First-principles data

According to transition-state theory with Eckart tunneling on ωB97M-V//ωB97X-D3(BJ), the gas-phase formation of ReHCl4 and SiHCl3 from ReCl5 and SiH2Cl2 via ligand exchange (remark: not checked against measurements; strong spin-orbit coupling is left out) has a decadic logarithm of the fraction of reactive collisions in the infinite-pressure limit at 100 °C of -13.0, a decadic logarithm of the fraction of reactive collisions in the infinite-pressure limit at 200 °C of -11.4, a decadic logarithm of the fraction of reactive collisions in the infinite-pressure limit at 300 °C of -10.4 and a decadic logarithm of the fraction of reactive collisions in the infinite-pressure limit at 400 °C of -9.7. At the transition-state theory with Eckart tunneling on ωB97M-V//ωB97X-D3(BJ) level, the gas-phase ligand exchange Al(CH3CH(CH3)O)(CH3)2 + GeH4 → AlH(CH3)2 + GeH3OCH(CH3)2 (remark: not checked against measurements; in ωB97M-V at 300 °C it's limited by the products' separation, so only an upper bound) shows a decadic logarithm of the fraction of reactive collisions in the infinite-pressure limit at 100 °C of -16.0, a decadic logarithm of the fraction of reactive collisions in the infinite-pressure limit at 200 °C of -12.3, a decadic logarithm of the fraction of reactive collisions in the infinite-pressure limit at 300 °C of -10.1 and a decadic logarithm of the fraction of reactive collisions in the infinite-pressure limit at 400 °C of -9.1. At the transition-state theory with Eckart tunneling on ωB97M-V//ωB97X-D3(BJ) level, the gas-phase protolysis Mo(N(CH3)2)4 + N2H4 → Mo(N(CH3)2)3(NH2NH) + HN(CH3)2 (remark: this method missed its lab check on rates) shows a decadic logarithm of the fraction of reactive collisions in the infinite-pressure limit at 100 °C of -11.7, a decadic logarithm of the fraction of reactive collisions in the infinite-pressure limit at 200 °C of -10.5, a decadic logarithm of the fraction of reactive collisions in the infinite-pressure limit at 300 °C of -9.6 and a decadic logarithm of the fraction of reactive collisions in the infinite-pressure limit at 400 °C of -8.9. At the transition-state theory with Eckart tunneling on ωB97M-V//ωB97X-D3(BJ) level, the gas-phase reaction SiH2I2 + CH3CH2OH → SiH2IOCH2CH3 + HI (remark: this method missed its lab check on rates) shows a decadic logarithm of the fraction of reactive collisions in the infinite-pressure limit at 100 °C of -8.5, a decadic logarithm of the fraction of reactive collisions in the infinite-pressure limit at 200 °C of -8.0, a decadic logarithm of the fraction of reactive collisions in the infinite-pressure limit at 300 °C of -7.6 and a decadic logarithm of the fraction of reactive collisions in the infinite-pressure limit at 400 °C of -7.3. At the transition-state theory with Eckart tunneling on ωB97M-V//ωB97X-D3(BJ) level, the homogeneous gas-phase silylation step SiH2I2 + SiH2Cl2 → SiHCl2SiHI2 + H2 (remark: not checked against measurements) shows a decadic logarithm of the fraction of reactive collisions in the infinite-pressure limit at 100 °C of -42.2, a decadic logarithm of the fraction of reactive collisions in the infinite-pressure limit at 200 °C of -34.5, a decadic logarithm of the fraction of reactive collisions in the infinite-pressure limit at 300 °C of -29.4 and a decadic logarithm of the fraction of reactive collisions in the infinite-pressure limit at 400 °C of -25.8. At the transition-state theory with Eckart tunneling on ωB97M-V//ωB97X-D3(BJ) level, the homogeneous gas reaction WOF4 + SiF2 → WO(SiF3)F3 (bond insertion) (remark: this method missed its lab check on rates; overstated, as the saddle lies below the reactants; may be far slower at low pressure) shows a decadic logarithm of the fraction of reactive collisions in the infinite-pressure limit at 100 °C of -5.2, a decadic logarithm of the fraction of reactive collisions in the infinite-pressure limit at 200 °C of -5.1, a decadic logarithm of the fraction of reactive collisions in the infinite-pressure limit at 300 °C of -5.1 and a decadic logarithm of the fraction of reactive collisions in the infinite-pressure limit at 400 °C of -5.0. According to transition-state theory with Eckart tunneling on ωB97M-V//ωB97X-D3(BJ), the gas-phase abstraction W((CH3)3CN)2(N(CH3)2)2 + H → W((CH3)3CN)2(CH3NCH2)(N(CH3)2) + H2 (remark: not checked against measurements) has a decadic logarithm of the fraction of reactive collisions in the infinite-pressure limit at 100 °C of -3.9, a decadic logarithm of the fraction of reactive collisions in the infinite-pressure limit at 200 °C of -3.5, a decadic logarithm of the fraction of reactive collisions in the infinite-pressure limit at 300 °C of -3.3 and a decadic logarithm of the fraction of reactive collisions in the infinite-pressure limit at 400 °C of -3.0. According to transition-state theory with Eckart tunneling on ωB97M-V//ωB97X-D3(BJ), the gas-phase reaction Hf(MeCp)2(CH3)2 + cyclo[OSiH2OSiH2OSiH2] → Hf(OSiH2OSiH2OSiH2(cyclo[C(CH3)CHCHCHCH]))(MeCp)(CH3)2 (second reactant: a molecular model of a siloxane ring of three Si; surface modeled: silica) (remark: not checked against measurements; another of the model's groups binds in the highest saddle, which may lie too low) has a decadic logarithm of the fraction of reactive collisions in the infinite-pressure limit at 100 °C of -32.6, a decadic logarithm of the fraction of reactive collisions in the infinite-pressure limit at 200 °C of -27.1, a decadic logarithm of the fraction of reactive collisions in the infinite-pressure limit at 300 °C of -23.5 and a decadic logarithm of the fraction of reactive collisions in the infinite-pressure limit at 400 °C of -21.0.